Computed values

A (100) slab of SrYSe₂F (P4/nmm, tetragonal) (8.1 Å film) was studied in r2SCAN meta-GGA (remark: doubtful: it includes the strain energy of another functional's geometry), where its surface energy equals 0.7 J/m^2.